Calculated properties

rhombohedral LaNiO3 in R-3c, no. 167, (0001) biaxial strain, ε∥ = +3%, ε⊥ = 0 | DFT-HSE06 | DOS within ~0.2 eV of EF: 0.251 states/eV per atom | energy difference ΔE with respect to the unstrained lattice: 25.54 meV per atom | average in-plane stress (tensile positive): 11.60 GPa